crystal, symmetry, system, method, remark, E_surf [J m⁻²]
tetragonal MgBeSi₂, "P4₂/nmc, no. 137", (201) surface, r²SCAN, -, 0.97
trigonal Cs₂PtHg, "P3̄m1, no. 164", (112̄0) surface, r²SCAN, -, 0.23
tetragonal Cu₃CdAs₄, "I4̄2m, no. 121", (101) surface, r2SCAN+rVV10, perhaps lowered by a distortion, 0.22
monoclinic Ca₃Zn₃Sc₂S₉, "C2/c, no. 15", (110) surface, r²SCAN, -, 0.45
Fe15Ni17, R-3m, (10-11) surface, PBEsol, -, 2.67
orthorhombic NaSbO₃, "Cmcm, no. 63", (152) surface, r²SCAN, -, 1.18
triclinic Ag₃NiPd₆Se₈, "P1, no. 1", (121̄) surface, r²SCAN, -, 0.68
tetragonal HfFe₄P₂, "P4₂/mnm, no. 136", (301) surface, r²SCAN, -, 1.98
FeNi7, P-6m2, (30-31) surface, r²SCAN, -, 2.34
orthorhombic TaRhCu, "Cmcm, no. 63", (011) surface, r²SCAN, -, 2.19
tetragonal WMn₅Al₂, "P4/mmm, no. 123", (111) surface, r²SCAN, -, 2.01
rhombohedral Ca₂NF, "R3̄m, no. 166", (0001) surface, r²SCAN, may be polar, 1.24